First-principles data

Task: estimate the DFT-r2SCAN result for yttrium monosilicide (#11).
Answer: Debye temperature Θ_D from the average sound velocity 467.9 K

Task: estimate the BEEF-vdW result for ZnCd4Se2Te3 (#44).
Answer: formation energy from the elements -0.51 eV per atom

Q: What does TASK give for ZnCd4MgS6 (#156)?
A: The electron band mass is 0.25 m_e.

Task: estimate the r2SCAN-L result for CaScCu2Ge2 (P-3m1).
Answer: N(E) within ~0.2 eV of E_F 0.423 states/eV per atom